First-principles data

crystal  space group  system  functional  remark  result
Ir(CH₂CHCH₂)(CO)₃* → Ir(CH₂CHCH)(CO)₃* + H* on Ir(211) precovered with 7.7 CO/nm²  -  lateral cell area: 1.82 nm²  r²SCAN+rVV10//rev-vdW-DF2  the same calculation in rev-vdW-DF2 missed its lab check on clean surfaces' barriers; only an estimate, as no saddle converged; it binds differently on the clean surface  energy of the transition state less that on the clean surface, both relative to the gas 1.51 eV
the gas-phase addition W((CH3)3CN)2(N(CH3)2)2 + NH3 → W((CH3)3CNH)((CH3)3CN)(N(CH3)2)2(NH2)  -  -  transition-state theory with Eckart tunneling on PW6B95-D3(BJ)//ωB97X-D3(BJ)  not checked against measurements; may be far slower at low pressure  log10 of the rate constant in cm³ molecule⁻¹ s⁻¹ (100 °C, high-pressure limit) -26.8; log10 of the rate constant in cm³ molecule⁻¹ s⁻¹ (200 °C, high-pressure limit) -24.4; log10 of the rate constant in cm³ molecule⁻¹ s⁻¹ (300 °C, high-pressure limit) -22.7; log10 of the rate constant in cm³ molecule⁻¹ s⁻¹ (400 °C, high-pressure limit) -21.4
CuAu-type InGaAs₂  -  S at the As position neighboring the H interstitial, alloy with ordered site occupancies, energetically preferred defect structure taken separately for each charge  r2SCAN  not checked against measurements  lowest principal value of the elastic dipole (positive if it expands the crystal) (charge 0) 0.1 eV; middle principal value of the elastic dipole (positive if it expands the crystal) (charge 0) 0.1 eV; highest principal value of the elastic dipole (positive if it expands the crystal) (charge 0) 5.3 eV
rhombohedral LaAlO₃  R3̄c, #167  Mg at the Al position  HSE06  a lower state may be missing; the carriers may be the host's own; a charge may not be stable; a further charge may be stable; not checked against measurements  highest stable charge 1 e
AgCl surface with (100) orientation  -  reaction Ag(PMe3)* + Cl* → Ag vacancy + AgCl(PMe3)(g) at a top Ag atom (originally bonded to 4 Cl), A = 1.81 nm² per surface cell  RPBE//r²SCAN+rVV10  not checked against measurements; the whole slab distorted, so it may not be the real surface  desorption energy of the etch product -0.35 eV
alpha-cristobalite SiO₂ (101) surface carrying 4.9 × 10¹⁴ single silanols/cm²  -  band of the O-H stretch of OH bonded to Hf and Si (one mode per cell) at the reacting site before the step Hf-O-H* + Ti(OMe)4 → Hf-O-Ti(OMe)3* + MeOH (earlier: HfCl4 binds at O-H and loses Cl as HCl, then H2O replaces the grafted group's Cl with OH, releasing HCl (three times)), A_cell = 1.6 nm²  r²SCAN+rVV10  such values missed their lab check in r2SCAN+rVV10  harmonic wavenumber 3693 cm-1; anharmonic wavenumber (Morse estimate) 3501 cm-1; harmonic wavenumber with D in place of H 2688 cm-1
a-Al₂O₃ functionalized with OH at 7.2 groups/nm²  -  C atom (bonded to 3 H and C; 2.6 Å above the adsorbate-free surface's top heavy atom) of intact adsorbed Zr(NEtMe)4, surface concentration Γ = 0.45 nm⁻²  r²SCAN on r²SCAN+rVV10 geometries  one small patch, and a learned potential made the glass; the surface is metastable, as it has a lower form; at best metastable, as a reacted form is lower; a bond of the surface opens  Bader charge of C (ground state) 0.03 e; Bader charge of C (with the core hole, counting its charge) -1.11 e; adsorbate's gain of Bader electrons with the core hole (which overstates the charge transfer) 0.06
Ta(110) clean surface  -  reaction NH3 → NH2* + H* (dissociative adsorption), lateral cell area of 1.23 nm²  RPBE//r²SCAN+rVV10  not checked against measurements  adsorption energy before reaction (negative if bound) -0.72 eV; reaction energy (from the separated reactants to the product) -1.72 eV
NiAl  Pm-3m  Ru migration by the vacancy mechanism, starting from Ru on Al's site and a vacancy of Al, whose lowest pair has Ru moved to Ni's site  PBEsol on r²SCAN geometries  the same calculation in r2SCAN missed its lab check; a lower, disordered structure isn't counted; an upper bound  activation energy of diffusion at a fixed vacancy concentration 1.86 eV
the third transition state in the aqueous cleavage of the Sc-O bond of Sc(OH)F(H2O)-OSc(OH)2(H2O) (a cluster model of Sc2O3) by H3PO4  -  3 further explicit waters, etchant at 1 mol/L, a path on which the metal first binds the new group; at this point: Sc-O breaks  ωB97M-V/SMD//B3LYP-D4  -  Sc-O Wiberg bond order (bond to the leaving group) 0.12; intrinsic atomic orbital charge on the leaving O -0.84 e
m-ZrO₂  -  Ge at the Zr position neighboring Hf at the Zr position, charge -1, spin 1/2, about C1 symmetry, nucleus: O with 1 Ge at 1.84 Å and 2 Zr at 2.10 to 2.18 Å, 1.84 Å from the atom with the most spin  DD-PBE0 on HSE06 geometries  this charge is never the stable one  isotropic ¹⁷O hyperfine coupling a -62.8 MHz; axial ¹⁷O hyperfine coupling b (A∥ = a + 2b) -13.1 MHz; quadrupole coupling eQVzz/h of ¹⁷O -4.63 MHz; net spin on the atom (in its Voronoi cell) 0.080 electrons
aqueous conversion of [Ga(CH2N5)(CH3N5)(OH)2(H2O)] (trigonal bipyramidal, singlet, ligand bound by 2 ring N, protonated at ring N) to [Ga(CH2N5)(CH3N5)(OH)2] (tetrahedral, singlet, ligand bound by 2 ring N, protonated at ring N)  -  balanced by liquid water; ligand, in any protonation state: 5-aminotetrazolate  LC-ωPBE-D3(BJ)/SMD//B3LYP-D4 with no outer waters  not checked against measurements  standard Gibbs energy change at 25 °C -15.4 kJ/mol
beta-Ga₂O₃  C2/m, #12  Cl at the O position neighboring N at the O position, charge +1, spin 1/2, on the O site with 3 Ga at a mean 1.91 Å and the O site with 3 Ga at a mean 1.87 Å, about C1 symmetry, nucleus: O with 3 Ga at 1.84 to 1.97 Å, 2.67 Å from the atom with the most spin  PBEsol on HSE06 geometries  -  isotropic ¹⁷O hyperfine coupling a -19.4 MHz; axial ¹⁷O hyperfine coupling b (A∥ = a + 2b) -14.5 MHz; quadrupole coupling eQVzz/h of ¹⁷O 4.75 MHz; net spin on the atom (in its Voronoi cell) 0.088 electrons
defect complex of an oxygen vacancy and an added hydrogen atom near the a-La₂O₃/a-SiO₂ heterointerface  -  3.1 angstroms inside the La₂O₃ (amorphous) from interface 1  HISS  one site in one model; not checked against measurements  binding energy (positive if bound) relative to a free H atom (charge +1 before and after) 3.50 eV; binding energy (positive if bound) relative to a free H atom (charge 0 before and after) 3.50 eV; binding energy (positive if bound) relative to a free H atom (charge -1 before and after) 3.52 eV; binding energy (positive if bound) relative to a free H atom (Fermi level at the CBM of amorphous La2O3) 3.52 eV
cubic MgO  Fm3̄m, #225  F at the O position neighboring a Mg vacancy, charge +2, spin 3/2, about C2v symmetry, nucleus: O with 6 Mg at 2.08 to 2.14 Å, 2.93 Å from the atom with the most spin, mean of 4 alike  r²SCAN on HSE06 geometries  HSE06, which gave the structure, may spread the hole too far; in a test radical the isotropic part was over 25% off the all-electron value  isotropic ¹⁷O hyperfine coupling a -1.39 MHz; axial ¹⁷O hyperfine coupling b (A∥ = a + 2b) -2.14 MHz
beta-SiC  -  Co at the C position, q = +2, S = 1/2, Co displaced into an interstitial-vacancy-like configuration, without electron-phonon scattering  HSE06 (partly with r²SCAN force constants) + T-matrix and Boltzmann transport  the same calculation in r2SCAN missed its lab check on dopants that give free carriers; the defect's scattering is probably a little low; leaves out scattering by the defect's spin or reorientation; may not be converged in the phonon mesh; from a small supercell, whose images affect the defect strongly; rough, as a distortion around the defect is nearly unstable  threshold defect concentration (lowering the lattice thermal conductivity at 300 K by 10%) 1.5e+18 cm⁻³; threshold defect concentration (lowering the lattice thermal conductivity at 300 K by 50%) 2.3e+19 cm⁻³